{"compound": "LiTl2V3F12", "space_group": "R-3m", "method": "r²SCAN+U", "convex hull distance ΔE_hull [meV atom⁻¹]": 23, "calculated density [g/cc]": 4.84, "SOC-corrected formation energy [eV/atom]": -2.909}